We ran DFT (LDA) on Si substituting for As (site 1 of 2) in Ga3NAs2 (space group P3m1) (1 in 8) and found that its near-Fermi-level density of states (DOS, window half-width ≈ 0.4 eV) is 0.134 states/eV per atom.

When ZrHf2S6 (space group C2/m) is calculated with PET-OMAD-S+D3(BJ) (machine-learned potential) (remark: without LO-TO splitting), the highest-frequency Γ mode without LO–TO splitting is 336 cm⁻¹.

We ran DFT (PBE) on face-centered cubic Pd(110) (12.5 Å film) (remark: doubtful) and found that its near-Fermi-level density of states (DOS, window half-width ≈ 0.2 eV) is 2.309 states/eV per atom.

When a neutral nitrogen self-interstitial in cubic Hf3N4 (28-atom cell) is calculated with DFT (PBE), the net spin magnetization integrated over the cell is 0.999 Bohr magnetons and the largest local spin magnetic moment μ_spin is 0.245 Bohr magnetons.

When ZrLi2N2(10-11) (space group P-3m1) (10.0 Å film) is calculated with DFT (r2SCAN), the E_vac − E_VBM is 3.57 eV.

When the (110) surface of LiRh2As (space group Fm-3m) (4.1 Å film) is calculated with DFT (PBEsol), the E_vac − E_F is 4.24 eV.

When Nb2TaC3 (space group I4/mmm) is calculated with DFT (r2SCAN), the near-Fermi-level density of states (DOS, window half-width ≈ 0.2 eV) is 0.288 states/eV per atom.

When ordered Ta0.5Nb0.5WSi4 (space group P-1) is calculated with DFT (r2SCAN), the D_calc is 8.582 g/cc, the average distance from each atom to its closest neighbor is 2.633 Å, the lattice parameter a is 4.597 Å, the b-axis lattice constant is 6.478 Å, the cell length c is 6.501 Å and the Ta–neighbour distance averaged over the 10 closest atoms is 2.664 Å.

We ran MACE-MPA-0+D3(BJ) (machine-learned potential) on ordered InP0.8As0.2 (space group Imm2) and found that its ΔH_f is -0.18 eV atom⁻¹.

When copper substituting for nickel (next to 2 Fe and 10 Ni) in FeNi3 (space group Cmmm) (16.7% Cu) is calculated with DFT (PBEsol), the near-Fermi-level density of states (DOS, window half-width ≈ 0.4 eV) is 1.014 states/eV per atom, the spin polarization near E_F is -56.19 %, the net spin magnetization integrated over the cell is 8.13 Bohr magnetons and the largest local spin magnetic moment μ_spin is 2.671 Bohr magnetons.

When a neutral O vacancy (site 2 of 2) in orthorhombic NaO4Cl (space group Cmcm) (36-atom cell, from the pure elements) is calculated with DFT (PBEsol), the E_f is 0.43 eV.

When Li4Mg3Bi (space group Im-3m) is calculated with RPBE, the theoretical E_gap is 0.00 eV.

When a neutral chromium vacancy in Cr2CdS4 thiospinel (28-atom cell, from the pure elements) is calculated with SevenNet-0 (machine-learned potential), the E_f is 3.58 eV.

We ran hybrid DFT (HSE06) on a nanosheet of GeSb2Se2Te2 (space group R3m) (2 layers) (remark: doubtful) and found that its EA is 5.59 eV.

We ran PET-MAD-S 1.6 (machine-learned potential) on In5AlN4P2 (space group Cm) and found that its atomic volume is 17.4 Å³/atom.

We ran DFT (PBE) on a nanosheet of InSb3Se2STe3 and found that its average distance from each atom to its closest neighbor is 2.828 Å, its height difference Δz between the highest and lowest atoms is 7.048 Å, its lattice parameter a is 4.163 Å, its b-axis lattice constant is 7.252 Å, its Se–neighbour distance averaged over the 3 closest atoms is 2.799 Å and its S–neighbour distance averaged over the 3 closest atoms is 2.850 Å.

When the (100) surface of NbReSi4 (space group C2/m) (7.9 Å film) is calculated with DFT (PBE), the E_vac − E_F is 4.81 eV.

We ran DFT (PBEsol) on a neutral Ge vacancy (4-fold site) in Ge4SnSiN8 (space group R3m) (28-atom cell) and found that its net spin magnetization integrated over the cell is 4 Bohr magnetons and its largest local spin magnetic moment μ_spin is 0.605 Bohr magnetons.

When Na2SbNbO6 (space group Fm-3m) is calculated with DFT (r2SCAN) (remark: doubtful), the direction-averaged hole mass m_h (harmonic mean) is 1.507 m_0.

When lead substituting for indium (site 1 of 2) in ordered In0.5Ga0.5P (space group P3m1) (1 in 8) is calculated with DFT (PBEsol), the lattice parameter a is 8.035 Å, the cell length c is 6.549 Å, the mean dopant-site bond length (CN = 4) is 2.656 Å and the relative change in volume per atom is 0.977 %.

We ran PW91 on BNbO4 (space group I41/amd) and found that its theoretical E_g^dir is 2.535 eV.

When AlIn2NP2(11-20) (space group P3m1) (3.8 Å film) is calculated with DFT (PBEsol), the surface formation energy is 0.61 J/m².

When Al5GaPAs5 (space group P3m1) is calculated with DFT (LDA), the near-Fermi-level density of states (DOS, window half-width ≈ 0.4 eV) is 0.314 states/eV per atom.

We ran DFT (PBEsol) on the (11-20) surface of Ni2Ge (space group P63/mmc) (6.0 Å film) and found that its surface formation energy is 1.60 J/m².